Calculated properties

According to SG4, a neutral interstitial nitrogen atom (Nᵢ) in Cu₄Te₂S (P2₁/m, monoclinic) (periodic cell with 28 atoms) has a N(E) within ~0.4 eV of EF of 0.482 states/eV per atom.
According to HISS, GaAgSc₂ (P4/mmm, tetragonal) has a N(E) within ~0.4 eV of EF of 0.441 states/eV per atom.
At the GGA-PBEsol level, HfY₂P₃ (I4/mmm, tetragonal) shows a N(E) within ~0.4 eV of EF of 0.265 states/eV per atom.
At the HSE level, GaIn₃Mg₁₂ (P4/mmm, tetragonal) (remark: doubtful) shows a N(E) within ~0.4 eV of EF of 0.332 states/eV per atom.
At the GGA-PBEsol level, a gold atom occupying a nickel lattice site (Au_Ni) in NiCoHfSi₃ (R3m, rhombohedral) (1-in-4 replacement) shows a N(E) within ~0.4 eV of EF of 0.445 states/eV per atom.
At the LDA level, PdPtSi (Pnma, orthorhombic) shows a N(E) within ~0.4 eV of EF of 0.192 states/eV per atom.
According to HSE, Sn substituting for Mg (13-fold site) in Mg2Ga (P-62c) (8.33% Sn) has a N(E) within ~0.4 eV of EF of 0.283 states/eV per atom.
At the HSE level, neutral titanium on the aluminum site (Ti_Al) in AlTiN₂ (I4̄2d, tetragonal) (periodic cell with 32 atoms) shows a N(E) within ~0.4 eV of EF of 0.292 states/eV per atom.